Calculated properties

Calculations on the point defect W_Si in Ti5Si3 (titanium silicide) (P63/mcm, hexagonal) with optB86b-vdW on r2SCAN geometries (remark: not checked against measurements) yield a solution energy (against bulk W and bulk Si) of 3.25 eV.
Calculations on one Ar atom in amorphous Si3N4 (at one cell's lowest site, centred 2.55 Å from the nearest atom of the undisturbed glass, closest contact Ar to N 2.68 Å) with rev-vdW-DF2 on r2SCAN+rVV10 geometries (remark: not checked against measurements; a learned potential made the glass) yield a solution energy (from the free gas, negative if bound) of 1.21 eV.
Calculations on Cl trapped at a vacancy of Cu in CuAl2 (I4/mcm) (Cl next to 4 Al and 2 Cu, one Al atom moved from its own site to a site of Cu, including the vacancy's formation, Cl taken from HCl with release of H2, removed Cu referred to the pure element) with r²SCAN (remark: not checked against measurements) yield a solution energy (without zero-point energy) of 2.61 eV and a solution energy (with zero-point energy) of 2.60 eV.
Calculations on the point defect In_Si in NiSi (nickel silicide) (Pnma, orthorhombic) (element-rich limits at μ_i = μ_i(pure element) or where a vacancy formation energy reaches zero, other compounds neglected) with r²SCAN (remark: not checked against measurements) yield a solution energy (Ni-rich, In from bulk In) of 0.32 eV and a solution energy (Si-rich, In from bulk In) of 1.27 eV.